DFT results

When aspartic acid [P21] is calculated with r2SCAN+rVV10 shifted to the HSE06 gap, the refractive index at 589 nm for light polarized along b is 1.53, the 589 nm refractive index for polarization 5° off the c-axis is 1.64 and the refractive index at 589 nm for light polarized almost perpendicular to the bc plane is 1.71.
When C12H20N2O2 [P-1] is calculated with r2SCAN+rVV10 shifted to the HSE06 gap, the refractive index at 589 nm for light polarized at 51° to a is 1.55, the real part of the refractive index at 589 nm with the electric field 43° off the b axis is 1.67 and the refractive index at 589 nm for light polarized at 40° to a is 1.97.
When YAcO2Se [P4mm] is calculated with r2SCAN shifted to the HSE06 gap, the RI at 589 nm (polarization ⊥ c) is 2.17 and the refractive index at 589 nm for light polarized along c is 2.18.
When TlReF6 [C2/m] is calculated with r2SCAN shifted to the HSE06 gap, the refractive index at 589 nm for light polarized at 4° to a is 1.05, the refractive index at 589 nm for light polarized along b is 1.41 and the index of refraction at 589 nm almost perpendicular to the ab-plane is 1.67.
We ran r2SCAN shifted to the HSE06 gap on Li3AgPu2Se6 [C2/m] and found that its refractive index at 589 nm for light polarized along b is 2.24, its refractive index at 589 nm for light polarized at 7° to a is 2.41 and its index of refraction at 589 nm almost perpendicular to the ab-plane is 2.81.
We ran r2SCAN+rVV10 shifted to the HSE06 gap on tin(II) tetrachloroaluminate [C2/c] and found that its refractive index at 589 nm for light polarized almost perpendicular to the bc plane is 1.82, its 589 nm refractive index for polarization 7° off the c-axis is 1.83 and its refractive index at 589 nm for light polarized along b is 1.84.
When Ag2CuZnCl6 [P1] is calculated with r2SCAN shifted to the HSE06 gap, the refractive index at 589 nm for light polarized at 31° to a is 1.53, the real part of the refractive index at 589 nm with the electric field 55° off the b axis is 1.84 and the 589 nm refractive index for polarization 40° off the c-axis is 2.39.
We ran r2SCAN shifted to the HSE06 gap on potassium tetrafluorogallate [Pnma] and found that its index of refraction for a-polarized light (589 nm) is 1.42, its refractive index at 589 nm for light polarized along b is 1.41 and its refractive index at 589 nm for light polarized along c is 1.41.
We ran r2SCAN+rVV10 shifted to the HSE06 gap on Ruddlesden-Popper Ba3Zr2S7 [I4/mmm] and found that its RI at 589 nm (polarization ⊥ c) is 3.09 and its refractive index at 589 nm for light polarized along c is 3.02.
We ran r2SCAN shifted to the HSE06 gap on K2NiRh2Se6 [C2/m] and found that its refractive index at 589 nm for light polarized at 5° to a is 2.16, its refractive index at 589 nm for light polarized along b is 2.10 and its index of refraction at 589 nm almost perpendicular to the ab-plane is 2.39.
We ran r2SCAN shifted to the HSE06 gap on LaMg2CrH8 [P-3m1] and found that its RI at 589 nm (polarization ⊥ c) is 2.84 and its refractive index at 589 nm for light polarized along c is 2.98.
When Pb3Zr2TiO9 [Cm] is calculated with r2SCAN shifted to the HSE06 gap, the 589 nm refractive index for polarization 39° off the c-axis is 2.38, the refractive index at 589 nm for light polarized along b is 2.42 and the refractive index at 589 nm for light polarized at 40° to a is 2.43.